Computed values

crystal	symmetry	system	theory	remark	substitution energy [eV]
Ba₂Ca₂PBiO	I4mm, No. 107	rubidium incorporated on the barium sublattice (Rb_{Ba}) (6-fold site), site fraction 1/10	DFT-PBEsol	doubtful	1.66
Ra2ZnTeO6	Fm-3m	Cu substituting for Zn, 1 in 4	DFT-HSE06	doubtful: it includes the strain energy of another functional's geometry	2.16
calcium platinum boride (CaPt₃B)	P-6m2, No. 187	gallium incorporated on the boron sublattice (Ga_{B}), site fraction 1/6	DFT (LDA)	doubtful: it includes the strain energy of another functional's geometry	0.10
wurtz-stannite Cu₂CdSiSe₄	-	mercury incorporated on the cadmium sublattice (Hg_{Cd}), site fraction 1/4	DFT (LDA)	doubtful: it includes the strain energy of another functional's geometry	0.67